Relaxed structures from a DFT study of interstitial H near the interface of Si3N4 on Si(111)

They can include metastable forms and reference structures, such as a clean host or a free molecule. Learned potentials proposed many of the starting structures, and made any amorphous part.

A periodic cell (H26N83Si172, charge -1), relaxed in r2SCAN:
281
Lattice="11.5491 0 0 0 13.3358 0 -0.9832 0.6514 26.3475" pbc="T T T"
Si 10.848 6.898 0.365
Si 1.597 3.449 0.487
Si 7.437 6.504 0.456
Si 3.557 6.916 0.565
Si 11.234 0.321 0.74
Si 5.268 3.623 0.709
Si 1.818 10.212 0.686
Si 5.712 10.202 0.73
Si 3.503 0.223 0.784
Si 9.339 3.368 0.997
Si 9.366 10.249 0.967
Si 1.486 5.786 1.096
Si 7.487 0.19 1.158
Si 7.511 8.853 1.393
Si 11.384 9.072 1.398
Si 5.42 5.79 1.501
Si 3.705 9.096 1.455
Si 1.595 12.423 1.496
Si 5.467 12.409 1.549
Si 3.47 2.424 1.567
Si 7.248 2.48 1.598
Si 9.289 5.627 1.606
Si 11.333 2.424 1.712
Si 9.435 12.438 1.813
Si 1.646 5.731 3.604
Si 7.457 9.005 3.793
Si 3.645 9.07 3.816
Si 11.356 9.085 3.795
Si 3.555 2.425 3.911
Si 7.386 2.448 3.939
Si 9.351 5.729 3.93
Si 5.506 5.771 3.868
Si 1.638 12.423 3.871
Si 5.489 12.432 3.89
Si 11.307 2.41 4.022
Si 9.429 12.422 4.094
Si 1.705 7.92 4.549
Si 3.543 4.665 4.608
Si 11.323 4.66 4.645
Si 9.412 7.975 4.619
Si 3.577 11.29 4.612
Si 7.427 11.271 4.606
Si 1.673 1.285 4.745
Si 5.482 1.316 4.705
Si 7.41 4.655 4.712
Si 5.533 7.973 4.675
Si 11.338 11.265 4.734
Si 9.331 1.335 4.75
Si 1.704 7.923 6.938
Si -0.253 4.627 7.012
Si 3.584 4.625 7.003
Si 5.521 7.969 7.028
Si 9.385 7.958 6.982
Si 3.596 11.291 6.956
Si 7.417 11.296 6.979
Si 1.682 1.293 7.091
Si 5.513 1.307 7.056
Si 9.339 1.306 7.099
Si 7.436 4.635 7.055
Si -0.229 11.308 7.059
Si 1.695 10.16 7.724
Si 9.357 10.191 7.718
Si 1.656 3.533 7.849
Si -0.23 6.843 7.76
Si 3.61 6.824 7.81
Si 7.441 6.858 7.795
Si 5.502 10.199 7.8
Si 3.612 13.486 7.8
Si -0.26 0.21 7.863
Si 5.523 3.532 7.858
Si 9.358 3.522 7.864
Si 7.407 13.507 7.868
Si 1.697 10.188 10.045
Si 9.355 10.188 10.039
Si -0.227 6.826 10.107
Si 7.422 6.838 10.144
Si 3.635 13.472 10.133
Si 1.648 3.53 10.226
Si 5.567 3.52 10.246
Si 9.348 3.49 10.242
Si 3.634 6.792 10.176
Si 5.501 10.197 10.164
Si -0.252 13.568 10.228
Si 7.403 13.495 10.262
Si -0.247 9.085 10.718
Si 3.611 2.367 10.834
Si 3.564 9.032 10.842
Si 7.45 9.073 10.844
Si 9.361 5.749 10.877
Si 1.696 12.403 10.88
Si 9.374 12.376 10.888
Si 1.688 5.763 11.015
Si -0.278 2.457 11.128
Si 5.555 5.73 11.115
Si 5.477 12.369 11.117
Si 7.447 2.359 11.165
Si -0.27 9.083 13.005
Si 3.605 2.351 13.128
Si 9.361 5.81 13.196
Si 3.483 9.047 13.154
Si 7.404 9.084 13.161
Si 9.386 12.346 13.21
Si 1.677 12.453 13.216
Si 1.779 5.807 13.405
Si 7.472 2.309 13.644
Si -0.296 2.577 13.561
Si 5.601 5.733 13.56
Si 5.407 12.319 13.558
Si 9.371 8.052 13.88
Si -0.193 11.254 13.891
Si 1.664 1.365 14.031
Si 5.441 8.089 14.005
Si 7.456 11.248 14.029
Si 3.645 4.478 14.088
Si 1.534 8.063 14.08
Si -0.249 5.038 14.212
Si 3.393 11.123 14.179
Si 9.54 1.066 14.299
Si 5.316 1.213 14.337
Si 7.643 4.658 14.346
H 7.643 11.04 15.498
N 9.687 8.226 15.598
N 5.393 8.695 15.628
N 0.156 11.222 15.631
N 1.949 1.448 15.742
N 3.529 3.87 15.689
H 7.095 2.133 15.787
N -0.539 5.871 15.831
N 1.043 8.43 15.803
N 3.006 10.453 15.82
N 9.855 13.58 15.858
N 8.104 4.802 16.042
H 9.37 9.115 15.978
N 4.775 1.225 16.069
H 6.147 8.352 16.221
Si 3.338 2.234 16.315
Si -0.418 7.616 16.321
Si 1.335 10.105 16.329
H 1.533 0.768 16.383
Si 4.308 9.568 16.631
H -0.29 3.165 16.671
Si 9.729 5 16.652
Si -0.577 12.394 16.665
N 7.158 2.237 16.799
N 10.285 3.376 16.853
Si 8.768 13.35 17.194
Si 7.11 3.929 17.258
Si 4.031 4.387 17.274
N 7.047 13.001 17.26
Si 5.946 1.141 17.373
N 5.637 4.609 17.496
H 3.237 7.621 17.511
H 8.206 7.848 17.543
H 3.522 12.42 17.575
H 2.001 5.422 17.665
N 5.226 10.566 17.676
N 9.676 11.896 17.663
N 0.655 13.053 17.738
N 3.667 8.499 17.794
N 3.257 2.868 17.892
N 2.943 5.526 18.027
N 1 10.398 18.028
Si 6.62 11.494 18.037
N 10.851 8.15 18.051
H 0.315 0.552 18.21
N 9.592 5.794 18.175
Si 9.651 2.699 18.285
N 9.386 1.027 18.431
Si 9.291 7.419 18.416
N 7.859 10.349 18.53
N 3.227 12.153 18.51
N 8.174 3.595 18.636
Si 1.562 11.933 18.718
N 5.135 1.423 19.012
H 10.053 5.344 18.959
Si 0.097 9.332 19.047
Si 9.254 11.203 19.14
H 0.156 3.499 19.163
Si 4.462 11.15 19.179
Si 4.45 8.369 19.301
N -0.589 2.868 19.43
N 6.143 8.103 19.368
H 7.337 1.052 19.539
Si 3.762 2.543 19.453
N 5.894 12.062 19.478
Si 3.086 5.566 19.739
Si 7.355 9.245 19.683
Si 8.697 0.652 19.944
H 1.643 1.707 19.919
N 8.491 7.767 20.004
N 10.356 10.15 20.01
N 3.724 7.109 20.144
Si 7.79 4.162 20.17
Si 5.59 13.576 20.171
N 4.069 4.148 20.266
N 6.609 5.404 20.282
N 4.139 9.805 20.263
N 8.602 12.315 20.315
N 1.196 8.991 20.357
N 1.513 11.96 20.449
N 2.444 1.961 20.492
N 1.533 6.096 20.511
Si 6.838 7.002 20.475
Si 2.215 7.674 20.826
H 9.092 7.871 20.831
N 9.289 4.499 20.917
Si 10.383 3.137 21.008
N 9.175 1.797 21.155
N 6.774 3.225 21.229
Si 5.509 4.404 21.224
N 7.207 9.928 21.217
N 4.377 12.948 21.265
Si 1.369 10.479 21.38
N 6.574 0.646 21.566
Si 2.776 12.503 21.628
Si 7.753 11.536 21.724
N 0.347 3.896 21.771
Si 10.222 10.094 21.797
Si 0.662 5.56 21.874
Si 7.615 1.95 21.975
Si 3.78 9.634 22.037
N 6.541 7.346 22.145
Si 2.076 1.952 22.21
N 2.754 10.923 22.338
N 2.749 8.239 22.37
Si 9.428 5.029 22.504
N 10.705 6.207 22.451
N 0.16 10.437 22.525
Si 6.614 8.967 22.553
N 9.13 11.159 22.611
Si 5.496 13.132 22.574
N 9.617 8.689 22.754
N 2.429 13.667 22.775
N 5.179 4.988 22.861
N 6.539 11.887 23.009
H 2.594 5.453 23.094
N 5.089 9.544 23.068
N 0.608 1.921 23.196
N 3.342 2.688 23.238
N 8.036 5.448 23.292
N 1.679 5.87 23.263
N 9.961 3.607 23.389
Si 6.463 6.1 23.392
Si 0.112 3.531 23.488
Si 10.498 7.443 23.625
N 7.824 1.887 23.667
Si 1.981 7.529 23.767
Si 8.921 9.907 23.808
Si 3.304 1.074 24.033
Si 4.394 3.851 23.998
N 4.969 13.906 24.012
N 0.437 8.196 24.099
N 7.297 9.532 24.078
Si 5.955 10.649 24.077
Si 0.212 9.932 24.187
Si 6.366 1.526 24.564
Si 9.136 2.66 24.583
Si 0.595 1.72 24.908
N 5.615 2.99 24.858
N 10.198 10.147 24.904
Si 8.382 5.664 24.971
N 9.751 6.744 25.043
H 3.91 7.932 24.985
H 2.064 11.145 24.993
N 6.758 6.436 25.147
N 0.634 3.498 25.163
H 6.296 3.665 25.204
N 2.952 7.649 25.17
H 4.959 12.251 25.229
H 3.325 5.539 25.313
N 1.154 10.812 25.285
N 2.174 1.007 25.389
N 10.361 1.466 25.353
N 3.865 4.684 25.384
H 10.154 11.041 25.374
N 5.07 11.248 25.384
N 8.537 4.006 25.592
H 7.664 13.318 25.617
N 7.067 0.76 25.87
H 8.199 11.278 25.87
H 8.637 8.416 26.303

A periodic cell (H26N83Si172, charge -1), relaxed in r2SCAN:
281
Lattice="11.5491 0 0 0 13.3358 0 -0.9832 0.6514 26.3475" pbc="T T T"
H 9.247 5.265 0.11
Si 7.388 6.522 0.44
Si 1.59 3.383 0.497
Si 11.116 6.702 0.463
Si 3.597 6.904 0.566
Si 11.238 0.277 0.726
Si 5.284 3.592 0.709
Si 1.794 10.182 0.663
Si 5.68 10.198 0.717
Si 3.489 0.193 0.771
Si 9.318 10.225 0.933
Si 9.352 3.319 1
Si 7.468 0.154 1.147
Si 1.615 5.696 1.165
Si 11.325 9.001 1.262
Si 7.462 8.847 1.391
Si 5.429 5.765 1.521
Si 3.681 9.079 1.452
Si 1.584 12.386 1.495
Si 5.447 12.389 1.55
Si 3.479 2.391 1.569
Si 7.261 2.443 1.594
Si 9.299 5.633 1.642
Si 11.325 2.363 1.716
Si 9.427 12.411 1.795
Si 1.66 5.698 3.657
Si 11.322 9.028 3.721
Si 7.447 8.99 3.794
Si 3.633 9.059 3.813
Si 3.552 2.399 3.914
Si 7.387 2.432 3.933
Si 5.511 5.754 3.883
Si 1.631 12.408 3.867
Si 5.48 12.419 3.89
Si 11.299 2.392 4.023
Si 9.35 5.755 3.98
Si 9.422 12.399 4.077
Si 1.687 7.911 4.533
Si 3.56 4.633 4.628
Si 3.568 11.278 4.614
Si 7.417 11.256 4.601
Si 1.664 1.271 4.75
Si 5.484 1.302 4.707
Si 9.325 1.314 4.746
Si 7.419 4.639 4.72
Si 11.308 4.642 4.659
Si 5.521 7.96 4.675
Si 9.397 7.982 4.653
Si 11.33 11.222 4.687
Si 1.692 7.917 6.928
Si -0.25 4.614 7.021
Si 3.585 4.61 7.018
Si 5.515 7.963 7.028
Si 9.379 7.969 7.005
Si -0.235 11.283 7.026
Si 3.59 11.282 6.957
Si 7.411 11.289 6.977
Si 1.678 1.282 7.094
Si 5.509 1.299 7.058
Si 9.335 1.293 7.095
Si 7.433 4.622 7.058
Si 1.687 10.151 7.718
Si 9.351 10.196 7.731
Si -0.238 6.835 7.76
Si 3.602 6.817 7.802
Si 7.436 6.85 7.794
Si 5.497 10.193 7.8
Si -0.265 13.524 7.845
Si 3.609 13.477 7.802
Si 1.655 3.52 7.858
Si 5.524 3.521 7.868
Si 9.356 3.509 7.864
Si 7.403 13.5 7.869
Si 1.691 10.185 10.04
Si 9.352 10.194 10.047
Si -0.23 6.824 10.107
Si 7.418 6.836 10.142
Si 3.633 13.469 10.134
Si 1.649 3.525 10.231
Si 9.347 3.485 10.242
Si 3.628 6.791 10.171
Si 5.498 10.195 10.164
Si -0.256 13.559 10.215
Si 5.566 3.516 10.253
Si 7.4 13.493 10.263
Si -0.251 9.084 10.716
Si 3.611 2.363 10.838
Si 3.56 9.03 10.837
Si 7.447 9.072 10.842
Si 9.357 5.745 10.877
Si 1.693 12.4 10.876
Si 9.371 12.379 10.894
Si 1.684 5.762 11.015
Si -0.278 2.45 11.122
Si 5.551 5.73 11.113
Si 5.474 12.367 11.118
Si 7.446 2.357 11.17
Si -0.271 9.088 13.003
Si 3.607 2.356 13.131
Si 3.482 9.052 13.149
Si 9.36 5.813 13.197
Si 7.403 9.088 13.159
Si 9.384 12.354 13.213
Si 1.675 12.458 13.211
Si 1.778 5.813 13.403
Si 7.473 2.316 13.649
Si -0.294 2.58 13.557
Si 5.601 5.739 13.559
Si 5.406 12.325 13.558
Si 9.37 8.056 13.878
Si -0.196 11.261 13.888
Si 1.666 1.37 14.03
Si 5.439 8.094 14
Si 7.454 11.252 14.029
Si 3.645 4.486 14.088
Si 1.534 8.069 14.076
Si -0.249 5.044 14.212
Si 3.392 11.13 14.171
Si 9.54 1.077 14.298
Si 5.319 1.22 14.338
Si 7.644 4.666 14.353
H 7.64 11.043 15.498
N 9.687 8.233 15.595
N 5.39 8.698 15.622
N 0.155 11.231 15.627
N 1.953 1.454 15.739
N 3.528 3.883 15.689
H 7.099 2.161 15.796
N -0.537 5.88 15.829
N 1.043 8.438 15.799
N 3.005 10.462 15.811
N 9.859 13.599 15.857
N 8.106 4.815 16.049
H 9.367 9.12 15.975
N 4.779 1.239 16.068
H 6.139 8.35 16.218
Si 3.34 2.246 16.313
Si -0.417 7.625 16.319
Si 1.335 10.114 16.323
H 1.531 0.782 16.386
Si 4.308 9.579 16.623
H -0.285 3.179 16.689
Si 9.733 5.012 16.657
Si -0.577 12.408 16.658
N 7.158 2.258 16.809
N 10.291 3.393 16.873
Si 8.774 13.375 17.195
Si 7.109 3.948 17.273
Si 4.025 4.401 17.277
N 7.053 13.02 17.254
Si 5.947 1.158 17.373
N 5.632 4.627 17.497
H 3.227 7.639 17.504
H 8.207 7.858 17.537
H 3.524 12.434 17.56
H 1.988 5.421 17.668
N 5.229 10.58 17.661
N 9.676 11.917 17.658
N 0.656 13.066 17.729
N 3.663 8.514 17.786
N 3.255 2.879 17.89
N 2.928 5.533 18.032
N 10.851 8.165 18.047
N 1.005 10.408 18.021
Si 6.623 11.51 18.024
H 0.308 0.558 18.207
N 9.597 5.81 18.178
Si 9.654 2.725 18.309
N 9.395 1.05 18.435
Si 9.291 7.435 18.413
N 7.86 10.365 18.521
N 3.23 12.167 18.494
N 8.173 3.617 18.654
Si 1.566 11.946 18.706
N 5.132 1.439 19.008
H 10.075 5.367 18.955
Si 0.099 9.347 19.042
Si 9.252 11.222 19.132
H 0.15 3.528 19.206
Si 4.464 11.163 19.165
Si 4.446 8.38 19.293
N 6.14 8.119 19.353
H 7.335 1.069 19.527
Si 3.757 2.557 19.452
N -0.604 2.906 19.469
N 5.895 12.076 19.464
Si 3.073 5.577 19.745
Si 7.353 9.261 19.674
Si 8.693 0.673 19.942
H 1.637 1.714 19.912
N 8.487 7.785 19.997
N 10.359 10.172 19.999
N 3.715 7.122 20.135
Si 7.791 4.185 20.191
Si 5.586 13.588 20.16
N 4.062 4.16 20.265
N 6.6 5.417 20.28
N 4.141 9.821 20.251
N 8.6 12.334 20.305
N 1.194 9.005 20.357
N 1.517 11.974 20.434
N 2.436 1.976 20.485
N 1.526 6.111 20.539
Si 6.831 7.016 20.462
Si 2.214 7.689 20.831
H 9.084 7.892 20.826
N 9.278 4.54 20.954
Si 10.364 3.165 21.052
N 9.159 1.817 21.155
N 6.77 3.244 21.246
Si 5.501 4.419 21.227
N 7.211 9.947 21.208
N 4.376 12.955 21.252
Si 1.375 10.497 21.368
N 6.568 0.655 21.553
Si 2.775 12.518 21.614
Si 7.75 11.558 21.713
N 0.356 3.916 21.803
Si 10.229 10.128 21.78
Si 0.672 5.579 21.922
Si 7.605 1.956 21.978
Si 3.789 9.656 22.027
N 6.528 7.368 22.122
Si 2.063 1.967 22.202
N 2.757 10.94 22.328
N 2.764 8.262 22.365
N -0.833 6.206 22.542
Si 6.617 8.983 22.543
N 0.163 10.479 22.512
Si 9.409 5.054 22.553
N 9.132 11.188 22.596
Si 5.491 13.14 22.563
N 9.639 8.721 22.736
N 2.423 13.679 22.759
N 5.165 5.004 22.858
N 6.541 11.903 23.006
H 2.632 5.511 23.09
N 5.097 9.568 23.057
N 0.591 1.908 23.186
N 3.329 2.697 23.236
N 8.031 5.523 23.34
N 1.712 5.906 23.284
N 9.937 3.583 23.373
Si 6.426 6.148 23.396
Si 0.089 3.512 23.496
Si 10.517 7.507 23.648
N 7.817 1.858 23.666
Si 2.007 7.565 23.773
Si 8.928 9.933 23.785
Si 3.296 1.079 24.019
Si 4.391 3.856 23.993
N 4.957 13.911 23.998
N 0.468 8.247 24.102
N 7.309 9.547 24.07
Si 5.96 10.662 24.073
Si 0.221 9.977 24.17
Si 6.356 1.519 24.558
Si 9.118 2.641 24.593
N 5.625 2.997 24.84
Si 0.582 1.687 24.894
N 10.198 10.194 24.895
Si 8.331 5.761 25.03
H 3.965 7.826 24.997
H 2.068 11.194 24.994
N 6.624 6.55 25.096
N 9.708 6.95 25.093
N 0.619 3.474 25.164
H 6.331 3.663 25.16
N 2.978 7.664 25.179
H 4.96 12.257 25.231
N 10.368 1.419 25.343
H 3.255 5.474 25.335
N 1.155 10.859 25.272
H 10.152 11.124 25.296
N 2.168 0.991 25.378
N 3.85 4.657 25.395
N 5.065 11.252 25.38
N 8.544 3.966 25.591
H 7.634 13.288 25.596
H 8.145 11.268 25.843
N 7.031 0.721 25.859

A periodic cell (H26N83Si172, charge +1), relaxed in r2SCAN:
281
Lattice="11.5491 0 0 0 13.3358 0 -0.9832 0.6514 26.3475" pbc="T T T"
Si 7.395 6.192 0.403
Si 11.133 6.702 0.43
Si 1.624 3.42 0.469
Si 3.598 6.956 0.533
Si 1.793 10.205 0.639
Si 11.258 0.351 0.728
Si 5.275 3.592 0.678
H 7.491 7.917 0.705
Si 5.624 10.31 0.708
Si 3.485 0.228 0.771
Si 9.404 10.354 0.934
Si 9.367 3.376 0.99
Si 7.502 0.215 1.136
Si 1.635 5.717 1.167
Si 11.33 9.014 1.252
Si 5.377 5.759 1.531
Si 3.684 9.119 1.456
Si 1.583 12.414 1.497
Si 3.475 2.416 1.577
Si 7.269 2.501 1.601
Si 9.354 5.654 1.59
Si 7.479 9.274 1.629
Si 5.455 12.486 1.555
Si 11.358 2.443 1.72
Si 9.466 12.517 1.824
Si 1.674 5.72 3.658
Si 11.337 9.044 3.714
Si 3.64 9.085 3.817
Si 3.563 2.42 3.919
Si 7.393 2.442 3.941
Si 9.35 5.737 3.932
Si 5.524 5.771 3.895
Si 1.639 12.423 3.867
Si 5.486 12.445 3.897
Si 11.317 2.411 4.029
Si 7.462 9.04 3.952
Si 9.444 12.428 4.101
Si 1.698 7.929 4.537
Si 3.566 4.65 4.635
Si 9.432 7.967 4.646
Si 3.576 11.3 4.619
Si 5.489 1.32 4.719
Si 7.423 4.643 4.718
Si 11.323 4.659 4.652
Si 5.508 7.975 4.7
Si 11.345 11.235 4.695
Si 7.428 11.326 4.658
Si 1.678 1.284 4.752
Si 9.34 1.341 4.76
Si 1.701 7.931 6.934
Si -0.249 4.632 7.02
Si 3.593 4.625 7.024
Si 5.516 7.971 7.049
Si 9.395 7.956 7.005
Si -0.224 11.29 7.033
Si 3.599 11.295 6.962
Si 7.42 11.316 7.02
Si 1.686 1.291 7.096
Si 5.518 1.312 7.068
Si 9.346 1.309 7.107
Si 7.448 4.636 7.062
Si 1.698 10.162 7.723
Si 9.362 10.194 7.721
Si -0.256 0.197 7.847
Si 1.659 3.53 7.85
Si -0.221 6.844 7.771
Si 3.604 6.827 7.814
Si 7.444 6.859 7.798
Si 5.502 10.205 7.811
Si 3.617 13.489 7.805
Si 5.534 3.534 7.866
Si 9.366 3.523 7.871
Si 7.412 13.525 7.89
Si 1.699 10.189 10.045
Si 9.36 10.189 10.042
Si -0.22 6.827 10.116
Si 7.425 6.84 10.146
Si 3.639 13.473 10.137
Si 1.652 3.53 10.227
Si 9.354 3.492 10.247
Si 3.633 6.795 10.18
Si 5.503 10.199 10.172
Si -0.249 13.561 10.217
Si 5.575 3.523 10.252
Si 7.407 13.501 10.277
Si -0.243 9.086 10.717
Si 3.616 2.369 10.829
Si 3.566 9.034 10.841
Si 7.453 9.075 10.842
Si 9.365 5.75 10.874
Si 1.7 12.403 10.876
Si 9.379 12.376 10.886
Si 1.692 5.762 11.017
Si -0.272 2.452 11.118
Si 5.556 5.734 11.112
Si 5.48 12.371 11.121
Si 7.452 2.364 11.172
Si -0.267 9.083 13.003
Si 3.61 2.352 13.123
Si 9.364 5.811 13.191
Si 3.485 9.05 13.153
Si 7.407 9.085 13.16
Si 9.39 12.346 13.207
Si 1.68 12.453 13.211
Si 1.786 5.807 13.403
Si 7.476 2.313 13.644
Si -0.291 2.576 13.551
Si 5.602 5.737 13.556
Si 5.411 12.319 13.559
Si 9.373 8.052 13.875
Si -0.19 11.254 13.884
Si 1.667 1.365 14.02
Si 5.443 8.091 14
Si 7.46 11.249 14.025
Si 3.65 4.478 14.083
Si 1.539 8.063 14.074
Si -0.243 5.037 14.198
Si 3.397 11.126 14.175
Si 9.544 1.069 14.29
Si 5.32 1.214 14.33
Si 7.643 4.66 14.336
H 7.649 11.041 15.494
N 9.689 8.226 15.592
N 5.395 8.694 15.624
N 0.16 11.221 15.623
N 1.95 1.447 15.73
N 3.536 3.868 15.683
H 7.099 2.132 15.779
N -0.534 5.87 15.815
N 1.048 8.429 15.797
N 3.009 10.455 15.815
N 9.858 13.58 15.847
N 8.099 4.81 16.033
H 9.377 9.117 15.97
N 4.779 1.224 16.062
H 6.149 8.349 16.216
Si 3.34 2.232 16.304
Si -0.414 7.614 16.309
Si 1.339 10.105 16.32
H 1.538 0.763 16.369
H -0.292 3.164 16.636
Si 9.729 5.003 16.628
Si 4.309 9.567 16.624
Si -0.573 12.395 16.653
N 7.163 2.236 16.792
N 10.283 3.377 16.821
Si 7.111 3.929 17.248
Si 8.77 13.347 17.18
Si 4.033 4.383 17.268
N 7.049 13 17.259
Si 5.95 1.141 17.363
N 5.638 4.603 17.505
H 3.232 7.625 17.502
H 8.195 7.839 17.531
N 9.678 11.894 17.65
H 3.527 12.425 17.576
H 2.002 5.426 17.653
N 5.228 10.562 17.674
N 0.658 13.052 17.73
N 3.664 8.5 17.789
N 3.256 2.862 17.884
N 2.942 5.521 18.022
N 10.852 8.148 18.044
N 1.005 10.397 18.022
Si 6.622 11.493 18.031
H 0.327 0.559 18.194
N 9.597 5.792 18.157
Si 9.656 2.699 18.253
N 9.394 1.028 18.415
Si 9.289 7.418 18.395
N 7.86 10.348 18.525
N 3.231 12.155 18.51
N 8.185 3.594 18.622
Si 1.565 11.934 18.708
H 10.158 5.381 18.896
N 5.142 1.42 19.009
Si 0.099 9.331 19.033
H 0.179 3.493 19.113
Si 9.256 11.203 19.124
Si 4.464 11.146 19.171
Si 4.448 8.366 19.292
Si 3.765 2.533 19.439
N -0.573 2.874 19.392
N 6.141 8.103 19.361
H 7.351 1.061 19.545
N 5.9 12.053 19.482
Si 3.087 5.563 19.73
Si 7.356 9.243 19.674
Si 8.715 0.652 19.928
H 1.642 1.705 19.913
N 8.489 7.764 19.991
N 10.356 10.149 20
N 3.724 7.106 20.142
Si 7.807 4.163 20.15
Si 5.598 13.573 20.164
N 4.067 4.138 20.256
N 6.62 5.398 20.277
N 4.141 9.801 20.262
N 8.609 12.315 20.303
N 1.193 8.991 20.351
N 1.517 11.96 20.444
N 2.447 1.949 20.486
N 1.532 6.098 20.513
Si 6.841 6.999 20.454
Si 2.214 7.676 20.814
H 9.095 7.865 20.812
N 9.304 4.499 20.909
Si 10.401 3.139 20.961
N 9.2 1.799 21.143
N 6.792 3.217 21.209
Si 5.516 4.382 21.188
N 7.207 9.921 21.216
N 4.384 12.956 21.267
Si 1.372 10.48 21.367
N 6.592 0.634 21.567
Si 2.782 12.499 21.616
Si 7.746 11.542 21.703
N 0.343 3.903 21.764
Si 10.219 10.103 21.773
Si 0.675 5.564 21.879
Si 7.634 1.945 21.954
Si 3.78 9.635 22.028
N 6.536 7.338 22.133
Si 2.087 1.935 22.197
N 2.753 10.922 22.336
N 2.74 8.242 22.364
Si 9.456 5.022 22.49
N -0.828 6.206 22.494
Si 6.609 8.959 22.546
N 0.155 10.433 22.512
N 9.124 11.164 22.598
Si 5.503 13.127 22.569
N 9.613 8.694 22.747
N 5.195 4.956 22.837
N 2.434 13.656 22.777
N 6.537 11.875 23.01
H 2.613 5.479 23.086
N 5.083 9.53 23.074
N 0.614 1.916 23.182
N 3.346 2.677 23.235
N 8.076 5.489 23.281
N 1.69 5.873 23.271
Si 6.468 6.062 23.331
N 9.973 3.626 23.412
Si 0.12 3.525 23.471
Si 10.491 7.472 23.623
N 7.832 1.903 23.656
Si 1.977 7.539 23.754
Si 8.91 9.915 23.782
Si 3.314 1.064 24.024
Si 4.402 3.838 23.979
N 4.981 13.902 24.014
N 0.428 8.203 24.13
N 7.296 9.515 24.09
Si 5.951 10.64 24.071
Si 0.199 9.945 24.167
Si 6.376 1.529 24.547
Si 9.146 2.661 24.571
Si 0.606 1.713 24.888
N 5.617 2.987 24.864
H 3.91 7.984 24.939
N 10.178 10.175 24.903
H 2.026 11.22 24.938
Si 8.389 5.661 24.956
N 6.726 6.34 25.118
N 9.678 6.868 25.103
N 0.657 3.493 25.151
H 6.303 3.667 25.191
N 2.968 7.668 25.151
H 5 12.27 25.199
N 10.37 1.472 25.345
H 3.316 5.526 25.297
N 1.143 10.838 25.254
H 10.148 11.128 25.251
N 2.177 0.998 25.381
N 3.879 4.687 25.368
N 5.073 11.264 25.378
N 8.558 4.022 25.59
H 7.685 13.331 25.603
H 8.126 11.316 25.846
N 7.086 0.771 25.856
